Crystal, Theory, Remark, Proposed-path barrier height above the adsorbed initial state [eV]
elementary step Mo(cyclo[CCHCHCHCH])(CO)2(NO)(ads) → Mo(CO)2(NO)(ads) + cyclo[CCHCHCHCH](ads) on the Mo(111) surface, optB88-vdW//rev-vdW-DF2, "the same calculation in rev-vdW-DF2 missed its lab check; the barrier may be far too high, as the path may not begin at the reactant's lowest pose; no saddle was found on the path", 0.42
elementary step Rh(cyclo[CCHCHCHCH])(C2H4)2(ads) → Rh(C2H4)2(ads) + cyclo[CCHCHCHCH](ads) on the Rh(211) surface, r²SCAN+rVV10//rev-vdW-DF2, "the same calculation in rev-vdW-DF2 missed its lab check; no saddle, and the path may rise further; the slab's lower magnetic state isn't used", 0.87
the reaction Al(C2H5)Cl* → Al(C2H5)* + Cl* on Al/Ni-terminated NiAl(110), r²SCAN+rVV10//rev-vdW-DF2, the same calculation in rev-vdW-DF2 missed its lab check; no saddle was found on the path, 0.39